Computed values

With PBEsol, we obtain for Al<sub>2</sub>Nb<sub>3</sub>TaV<sub>6</sub> [#160] a bulk modulus of 186 GPa.
Calculations on AgIn<sub>2</sub>Sc<sub>3</sub>Se<sub>8</sub> [#160] with MACE-MPA-0 (machine-learned potential) yield a bulk modulus of 51 GPa.